DFT results

Calculations on Ru1 Si1 [No. 63] with PBEsol+DMFT yield a long-time d-shell moment in the paramagnet (maximum over sites) of 0.122 μ_B, a maximum equal-time d-shell moment of 1.454 μ_B and a quasi-particle mass in units of the bare band mass of 1.184.

Calculations on Ni3InSn2 [P6/mmm] with PBEsol+DMFT yield a long-time d-shell moment in the paramagnet (maximum over sites) of 0.036 μ_B, a maximum equal-time d-shell moment of 0.959 μ_B and a quasi-particle mass in units of the bare band mass of 1.228.

With PBEsol+DMFT, we obtain for ZrTiTe4 [P2/m] a long-time d-shell moment in the paramagnet (maximum over sites) of 0.152 μ_B, a maximum equal-time d-shell moment of 1.530 μ_B and a quasi-particle mass in units of the bare band mass of 1.104.

Calculations on V4AuSnC2 [P-6m2] with PBEsol+DMFT yield a long-time d-shell moment in the paramagnet (maximum over sites) of 0.171 μ_B, a maximum equal-time d-shell moment of 1.825 μ_B and a quasi-particle mass in units of the bare band mass of 1.209.

Calculations on CoNi5 [P4/mmm] (+0.8% uniaxial strain along [110]) with PBEsol+DMFT yield a long-time d-shell moment in the paramagnet (maximum over sites) of 1.167 μ_B, a maximum equal-time d-shell moment of 1.725 μ_B and a quasi-particle mass in units of the bare band mass of 2.420.

Calculations on Pd1 Pt2 Si1 [No. 69] with PBEsol+DMFT yield a long-time d-shell moment in the paramagnet (maximum over sites) of 0.012 μ_B, a maximum equal-time d-shell moment of 0.757 μ_B and a quasi-particle mass in units of the bare band mass of 1.010.

Calculations on Al1 Co2 Si1 [No. 123] with PBEsol+DMFT yield a long-time d-shell moment in the paramagnet (maximum over sites) of 0.299 μ_B, a maximum equal-time d-shell moment of 1.322 μ_B and a quasi-particle mass in units of the bare band mass of 1.589.

With PBEsol+DMFT, we obtain for AgMnInTe3 [P1] (-1.5% biaxial strain in the (100) plane) a long-time d-shell moment in the paramagnet (maximum over sites) of 4.791 μ_B and a maximum equal-time d-shell moment of 4.814 μ_B.

With PBEsol+DMFT, we obtain for MnPd3 [R-3m] a long-time d-shell moment in the paramagnet (maximum over sites) of 4.110 μ_B and a maximum equal-time d-shell moment of 4.190 μ_B.

Calculations on Nb1 Sn1 [No. 198] with PBEsol+DMFT yield a long-time d-shell moment in the paramagnet (maximum over sites) of 0.109 μ_B, a maximum equal-time d-shell moment of 1.771 μ_B and a quasi-particle mass in units of the bare band mass of 1.120.

With PBEsol+DMFT, we obtain for Nb1 Si1 Tb1 [No. 129] a long-time d-shell moment in the paramagnet (maximum over sites) of 0.068 μ_B, a maximum equal-time d-shell moment of 1.725 μ_B and a quasi-particle mass in units of the bare band mass of 1.034.

Calculations on Co2Al2PbSi [Imma] (on the lattice of Co2Al2SiGe) with PBEsol+DMFT yield a long-time d-shell moment in the paramagnet (maximum over sites) of 0.202 μ_B, a maximum equal-time d-shell moment of 1.306 μ_B and a quasi-particle mass in units of the bare band mass of 1.366.

With PBEsol+DMFT, we obtain for Fe4 Pd1 Pt3 [No. 21] a long-time d-shell moment in the paramagnet (maximum over sites) of 2.729 μ_B and a maximum equal-time d-shell moment of 2.908 μ_B.

With PBEsol+DMFT, we obtain for Fe2 Ga3 Ti3 [No. 189] a long-time d-shell moment in the paramagnet (maximum over sites) of 0.265 μ_B, a maximum equal-time d-shell moment of 1.747 μ_B and a quasi-particle mass in units of the bare band mass of 1.253.

With PBEsol+DMFT, we obtain for Fe5 Rh1 [No. 12] a long-time d-shell moment in the paramagnet (maximum over sites) of 2.274 μ_B and a maximum equal-time d-shell moment of 2.615 μ_B.

Calculations on S4 Sn1 Ti1 [No. 156] with PBEsol+DMFT yield a long-time d-shell moment in the paramagnet (maximum over sites) of 0.000 μ_B and a maximum equal-time d-shell moment of 1.420 μ_B.

With PBEsol+DMFT, we obtain for Co4 Ga3 Ge1 [No. 123] (uniaxially strained by +1% along [110]) a long-time d-shell moment in the paramagnet (maximum over sites) of 0.309 μ_B, a maximum equal-time d-shell moment of 1.382 μ_B and a quasi-particle mass in units of the bare band mass of 1.576.

Calculations on fluorite-type CoSi₂ [No. 225] ((111) plane strained biaxially by -1%) with PBEsol+DMFT yield a long-time d-shell moment in the paramagnet (maximum over sites) of 0.000 μ_B, a maximum equal-time d-shell moment of 1.268 μ_B and a quasi-particle mass in units of the bare band mass of 1.103.

Calculations on ordered Ta₀.₇₅Nb₀.₂₅N [No. 187] with PBEsol+DMFT yield a long-time d-shell moment in the paramagnet (maximum over sites) of 0.050 μ_B, a maximum equal-time d-shell moment of 1.573 μ_B and a quasi-particle mass in units of the bare band mass of 1.025.

With PBEsol+DMFT, we obtain for Mo1 Nb3 W2 [No. 38] a long-time d-shell moment in the paramagnet (maximum over sites) of 0.043 μ_B, a maximum equal-time d-shell moment of 1.746 μ_B and a quasi-particle mass in units of the bare band mass of 1.065.

Calculations on Ni1 Pt1 W2 [No. 25] with PBEsol+DMFT yield a long-time d-shell moment in the paramagnet (maximum over sites) of 0.091 μ_B, a maximum equal-time d-shell moment of 1.054 μ_B and a quasi-particle mass in units of the bare band mass of 1.135.

With PBEsol+DMFT, we obtain for ZrMo2CN2 [Imm2] a long-time d-shell moment in the paramagnet (maximum over sites) of 0.162 μ_B, a maximum equal-time d-shell moment of 1.737 μ_B and a quasi-particle mass in units of the bare band mass of 1.164.

Calculations on Zr2Cr3Ir [R-3m] (on the lattice of Zr2V3Ir) with PBEsol+DMFT yield a long-time d-shell moment in the paramagnet (maximum over sites) of 0.931 μ_B, a maximum equal-time d-shell moment of 2.342 μ_B and a quasi-particle mass in units of the bare band mass of 1.732.

Calculations on tetragonal MoB with PBEsol+DMFT yield a long-time d-shell moment in the paramagnet (maximum over sites) of 0.025 μ_B, a maximum equal-time d-shell moment of 1.717 μ_B and a quasi-particle mass in units of the bare band mass of 1.080.